Computed values

We ran r2SCAN meta-GGA on an atomically thin sheet of MoSSe (remark: doubtful) and found that its electron affinity is 4.0 eV.
When an atomically thin sheet of GeF4 is calculated with DFT-LDA, the electron affinity is 6.3 eV.
We ran r2SCAN meta-GGA on an atomically thin sheet of AuCuO4Br2 and found that its electron affinity is 6.0 eV.
When an atomically thin sheet of CdPbO2 (+2% in-plane biaxial strain) is calculated with HSE03, the electron affinity is 2.2 eV.
When an atomically thin sheet of BiSbS3 is calculated with HSE06@PBE, the electron affinity is 4.9 eV.
When a sheet of AsSbSTe2 (+1.6% biaxial strain in its plane) is calculated with DFT (PBE) (remark: doubtful), the electron affinity is 5.2 eV.
We ran PBE+D3 on an atomically thin sheet of PbI2 and found that its electron affinity is 3.8 eV.
We ran DFT (PBE) on an atomically thin sheet of Tl2ClI (remark: doubtful) and found that its electron affinity is 2.8 eV.
When a sheet of BiSbSTe2 is calculated with HSE06 hybrid DFT (remark: doubtful), the electron affinity is 4.6 eV.
When an atomically thin sheet of BiSbSeTe2 (uniaxial strain of -1.5% parallel to the shortest primitive vector) is calculated with HSE06@PBE, the electron affinity is 4.1 eV.
We ran DFT-LDA on a sheet of InScSTe2 (-1% biaxial strain in its plane) (remark: doubtful) and found that its electron affinity is 4.8 eV.
When a sheet of WMoO6 (+2% uniaxial strain in its plane, at right angles to a shortest lattice vector) is calculated with DFT (PBE) (remark: doubtful), the electron affinity is 7.2 eV.
We ran DFT (PBE) on an atomically thin sheet of HfZr2S6 (uniaxially strained in-plane by +1.5%, normal to a shortest lattice vector) and found that its electron affinity is 5.3 eV.
When a sheet of MgSn3O4 is calculated with PBEsol+U (remark: doubtful), the electron affinity is 2.8 eV.
We ran DFT (PBEsol) on an atomically thin sheet of InS (constrained to the InSe lattice) and found that its electron affinity is 4.9 eV.
When an atomically thin sheet of Hf3SSe3Te2 is calculated with DFT-LDA, the electron affinity is 5.1 eV.